Simulation summary

In2O3 (amorphous), O atom (bonded to 3 In; 3.96 Å from the defect) at interstitial H (charge -1; as a hydroxyl; nearest metals In at 2.3 Å, In at 2.6 Å, In at 2.7 Å, In at 2.8 Å and In at 3.0 Å)
functional: r2SCAN
remark: such values missed their lab check; a learned potential made the glass; it may ionize in a larger cell; metals trap two of the electrons, and in HSE06 such forms are almost never as stable as charge +1; includes a lasting rearrangement of the glass
quadrupole coupling C_Q of ¹⁷O: -3.22 MHz
field-gradient asymmetry η: 0.73

Magnéli phase V5O9
functional: rev-vdW-DF2
remark: open d shells are described poorly without a U
highest phonon frequency, without LO-TO splitting: 637 cm-1
zero-point energy: 0.066 eV/atom
vibrational entropy at 298 K per mole of formula units: 238.8 J/(mol K)

Zn/Ta co-doped rocksalt GaN with 33.3% Zn and 16.7% Ta on the cation sites, 0 GPa, Ga24Zn16Ta8N48 quasirandom supercell, single configuration
functional: r2SCAN+rVV10
remark: not checked against measurements
lattice constant a: 4.302 Å

gaseous Ni(hfac)2, hfac: hexafluoroacetylacetonato
functional: PBE0-D3(BJ)
remark: a ground state's spin is unsure
shortest Ni-O distance (centre to ligand): 1.910 Å
longest Ni-O distance (centre to ligand): 1.926 Å
intrinsic atomic orbital charge on the central Ni: 1.34 e
Bader charge on the central Ni: 1.36 e

gaseous W(CO)(N2), name: carbonyl(dinitrogen)tungsten
functional: PBE0-D3(BJ)//ωB97X-D3(BJ)
remark: not checked against measurements
anion vertical detachment energy: 1.51 eV

gaseous TiCl3Br, name: bromotrichlorotitanium
functional: B2GP-PLYP-D3(BJ)//ωB97X-D3(BJ)
vertical ionization energy: 11.07 eV

SiCl4 adsorbed on α-cristobalite SiO2(101) with 4.9 NH2 per nm², 0.61 intact molecules per nm²
functional: RPBE-D3//r2SCAN+rVV10
remark: not checked against measurements; the surface is metastable, as it has a lower form
adsorption energy (negative if bound): -0.41 eV

alpha-aluminum oxide in R-3c, Br incorporated on the O sublattice (BrO), charge state +1, free-carrier scattering neglected, defect concentration 1 × 10²⁰ cm⁻³, directionally averaged
functional: HSE06 (partly with r2SCAN force constants) + T-matrix and Boltzmann transport
remark: the same calculation in r2SCAN missed its lab check on dopants that give free carriers; the defect's scattering is probably a little low
lattice thermal conductivity at 300 K (with only the defect's force-constant change): 30.7 W/(m K)

AlBr on Mo(111)
functional: rev-vdW-DF2
remark: some starts fell apart, so it may be short-lived
zero-point energy change on adsorption: 0.04 eV
net Bader charge on the adsorbate: 0.05 e
work function change on adsorption (one adsorbate per 1.2 nm²): 0.20 eV
highest harmonic wavenumber of the adsorbate: 293 cm-1

Ti at the Mo(110)/TaN(0001) coincidence interface with Ta-terminated WC-type TaN, Γ = 1/1.05 atoms/nm², 15:14 interface supercell, twisted by 0.4°, TaN lattice strained 1.4% and -0.7%
functional: PBEsol
remark: the same calculation in r2SCAN missed its lab check; an idealized interface, with no sites tried inside the TaN
Rice-Wang change in the work of separation per solute atom (negative if embrittling) (solute on the Mo fracture surface): -0.22 eV

brookite TiO2 with 1 Si for Ti in 8 formula units, stress-free
functional: HSE06 on r2SCAN+rVV10 geometries
remark: the same calculation in r2SCAN+rVV10 missed its lab check; these methods wrongly put other TiO2 phases below rutile; the brookite cell's phonons weren't tested
energy relative to the rutile phase: -40.8 meV per formula unit

bare tungsten(110), trimethoxy(phenyl)silane adsorbed, surface cell area 1.13 nm², p = 10 Pa
functional: transition-state theory on rev-vdW-DF2//r2SCAN+rVV10
remark: this method missed its lab check on desorption; crowded by its periodic images
log10 of the equilibrium fractional coverage by the intact molecule, ignoring reactions (250 °C): 0.0

Si2ON2 in Cmc21, As on N's site, with the pure elements as reservoirs
functional: rev-vdW-DF2 with HSE06 band edges
remark: not converged with the cell's size; not checked against measurements
formation energy with Fermi level in mid gap: 4.75 eV
most stable charge with Fermi level in mid gap: 0.00 e

Ir in Fm-3m, Ti-O pair (Ti on Ir's site and O off-centre on a vacant Ir site), 108-site supercell, 2.81 Å apart, on lattice sites 2.72 Å apart, sharing 1 host neighbour, O beside 3 Ir
functional: r2SCAN
shortest O-Ir distance: 2.01 Å
displacement of O off the lattice site: 1.07 Å

conversion of the ring species cyclo[CH2CH2CH2CH2CH]* to cyclo[CH2CH2CH2CHCH]* with release of H* onto Al/Co-terminated CoAl(110)
functional: harmonic transition-state theory on RPBE//rev-vdW-DF2
log10 of the forward rate constant in s⁻¹ (200 °C): 12.9
log10 of the forward rate constant in s⁻¹ (300 °C): 13.0
log10 of the forward rate constant in s⁻¹ (400 °C): 13.0
log10 of the backward rate constant in s⁻¹ (300 °C, per site at unit coverages): 5.0

the reaction SiIN(CH3)2* → N(CH3)2* + SiI* on Si-terminated tetragonal MoSi2(112)
functional: harmonic transition-state theory on optB88-vdW//rev-vdW-DF2
remark: the same calculation in rev-vdW-DF2 missed its lab check on barriers
log10 of the forward rate constant in s⁻¹ (200 °C): 11.2
log10 of the forward rate constant in s⁻¹ (300 °C): 11.5
log10 of the forward rate constant in s⁻¹ (400 °C): 11.8